Simulation summary

Crystal	Space group	Theory	Result
CaPtP₂O₇	Imma	r2SCAN shifted to the HSE06 gap	refractive index at long wavelengths 1.85; electronic permittivity 3.44; refractive index at 589 nm 1.90; birefringence at long wavelengths 0.156; birefringence at 589 nm 0.215; onset of direct absorption at 1 per μm 4.17 eV
ScB₃O₆	C2	r2SCAN shifted to the HSE06 gap	refractive index at long wavelengths 1.62; electronic permittivity 2.63; refractive index at 589 nm 1.64; birefringence at long wavelengths 0.095; birefringence at 589 nm 0.098; Abbe number 58
Rb₅PSe₄F₂	Amm2	r2SCAN+rVV10 shifted to the HSE06 gap	refractive index at long wavelengths 1.81; electronic permittivity 3.29; refractive index at 589 nm 1.88; birefringence at long wavelengths 0.017; birefringence at 589 nm 0.021; onset of direct absorption at 1 per μm 3.10 eV
BaNpNbO₆	P3̄1c	r2SCAN shifted to the HSE06 gap	refractive index at long wavelengths 1.99; electronic permittivity 3.94; refractive index at 589 nm 2.05; birefringence at long wavelengths 0.210; birefringence at 589 nm 0.258; Abbe number 16
BaCaAsH	P63mc	r2SCAN+rVV10 shifted to the HSE06 gap	refractive index at long wavelengths 2.40; electronic permittivity 5.74; refractive index at 589 nm 2.69; birefringence at long wavelengths 0.068; birefringence at 589 nm 0.079; onset of direct absorption at 1 per μm 2.46 eV
CsPbBr₂Cl	Cmcm	r2SCAN shifted to the HSE06 gap with spin–orbit coupling	refractive index at long wavelengths 1.99; electronic permittivity 3.97; refractive index at 589 nm 2.09; birefringence at long wavelengths 0.067; birefringence at 589 nm 0.075; Abbe number 13
BaCuTe₂O₇	Ama2	r2SCAN shifted to the HSE06 gap	refractive index at long wavelengths 1.98; electronic permittivity 3.94; refractive index at 589 nm 2.04; birefringence at long wavelengths 0.165; birefringence at 589 nm 0.205; Abbe number 25
Ba7Hf(BO3)6	R-3	r2SCAN shifted to the HSE06 gap	refractive index at long wavelengths 1.74; electronic permittivity 3.04; refractive index at 589 nm 1.76; birefringence at long wavelengths 0.003; birefringence at 589 nm 0.004; Abbe number 56
Rb₂Zn₃O₄	C2/c	r2SCAN shifted to the HSE06 gap	refractive index at long wavelengths 1.83; electronic permittivity 3.35; refractive index at 589 nm 1.88; birefringence at long wavelengths 0.017; birefringence at 589 nm 0.019; Abbe number 19
NbSbO₅	C2/c	r2SCAN shifted to the HSE06 gap	refractive index at long wavelengths 2.11; electronic permittivity 4.47; refractive index at 589 nm 2.17; birefringence at long wavelengths 0.250; birefringence at 589 nm 0.282; Abbe number 27
AuInSe₂	P1̄	r2SCAN+rVV10 shifted to the HSE06 gap	refractive index at long wavelengths 2.87; electronic permittivity 8.23; refractive index at 589 nm 3.29; birefringence at long wavelengths 0.297; birefringence at 589 nm 0.374; onset of direct absorption at 1 per μm 1.75 eV
La₂Pa₂O₇	Fd3̄m	r2SCAN shifted to the HSE06 gap	refractive index at long wavelengths 2.71; electronic permittivity 7.32; refractive index at 589 nm 1.37; onset of direct absorption at 1 per μm 1.13 eV; calculated onset above band gap 0.09 eV; onset of direct absorption at 10 per μm 1.44 eV
Ac₂NiMnO₆	C2/m	r2SCAN+U shifted to the HSE06 gap	refractive index at long wavelengths 2.36; electronic permittivity 5.59; refractive index at 589 nm 2.51; birefringence at long wavelengths 0.009; birefringence at 589 nm 0.012; onset of direct absorption at 1 per μm 3.32 eV
Ga₄Cr₂O₉	P3̄c1	r2SCAN+U shifted to the HSE06 gap	refractive index at long wavelengths 2.01; electronic permittivity 4.05; refractive index at 589 nm 2.05; birefringence at long wavelengths 0.019; birefringence at 589 nm 0.020; Abbe number 39
RbTl₂HCl₄	Fmm2	r2SCAN+rVV10 shifted to the HSE06 gap	refractive index at long wavelengths 1.82; electronic permittivity 3.31; refractive index at 589 nm 1.88; birefringence at long wavelengths 0.171; birefringence at 589 nm 0.198; Abbe number 19
Cs₄Na₂BiSb	P6̄m2	r2SCAN+rVV10 shifted to the HSE06 gap	refractive index at long wavelengths 2.70; electronic permittivity 7.27; refractive index at 589 nm 3.12; birefringence at long wavelengths 0.126; birefringence at 589 nm 0.303; onset of direct absorption at 1 per μm 1.12 eV